First-principles data

r2SCAN gives LaPd2CuGa2 [Cmmm] a modulus of elasticity in shear of 42.0 GPa, a Young's modulus of 113 GPa, a negative ratio of transverse to axial strain of 0.34, a volumetric mass density of 8.64 g/cm3, a hydrostatic bulk modulus of 114 GPa and a universal elastic anisotropy index of 0.24. r2SCAN gives tetragonal Ti4VSiSb2 [#140] an electron occupation of the 5s subshell per antimony atom of 1.5, a centre of gravity of the occupied Sb 5s states with respect to the Fermi energy of -10.60 eV, an electron occupation of the 5p subshell per antimony atom of 3.8 and a centre of gravity of the occupied Sb 5p states with respect to the Fermi energy of -4.01 eV. r2SCAN gives Pd2ZnAl [P4/mmm] an imaginary dielectric function ε_2 (interband only) at 3 eV of 5.1 and an imaginary dielectric function ε_2 (interband only) at 5 eV of 6.1. r²SCAN shifted to the HSE06 gap predicts that monoclinic SnGeF6 [#15] has a direct absorption edge (α = 1 μm⁻¹) of 5.91 eV, a computed onset–gap separation (E_onset − E_gap) of 0.05 eV, a direct absorption edge (α = 10 μm⁻¹) of 6.13 eV, a direct contribution to the absorption coefficient at 589 nm of 0.00 per μm and an ideal solar conversion efficiency of a 0.5 micron thick PV cell without phonon-assisted absorption of 0.0 %.